Calculated properties

Calculations on ordered Mg0.75Hg0.25O (Cm, #8) with HSE06@PBE yield a calculated smallest direct gap of 1.932 eV.
Calculations on ordered In0.5Al0.5Bi (P-4m2, #115) with revPBE yield a calculated band gap of 0.0 eV.
Calculations on AgCo2Cu (P-6m2, #187) with GGA-PBE (remark: doubtful) yield a magnetic moment of 0.8 μB/atom.
With SevenNet-l3i5 (machine-learned potential), we obtain for Ca2In2O5 (Pmm2, #25) a shear modulus (Hill average) of 32.38 GPa, a Young's modulus (Hill average) of 86.07 GPa, an energy relative to the Ima2 structure of 43.07 meV/atom, a Poisson's ratio (Hill average) of 0.329, a longitudinal speed of sound in a polycrystal of 5.335 km/s and a transverse speed of sound in a polycrystal of 2.692 km/s.
Calculations on Al2N7Sc5 (R-3m, #166) with PET-OMat-S (machine-learned potential) (remark: without LO-TO splitting) yield a highest zone-center phonon of 686 cm-1.
Calculations on C5Nb4V (R-3m, #166) (pressure: 6 GPa) with GGA-PBE yield a density of states within about 0.2 eV of the Fermi level of 0.411 states/eV per atom.
Calculations on ordered Ge0.25Si0.75 (Pmn2_1, #31) (biaxial ε_∥ = -0.75%, (001) plane) with GGA-PBEsol (remark: doubtful: the k-points may have missed a band edge, or a crossing of bands) yield an electron effective mass of 0.42 m_e.
Calculations on LaMg2Al3 (P6/mmm) with GGA-PBEsol yield a lowest optical phonon at the zone centre (negative if imaginary) of 56.63 cm⁻¹.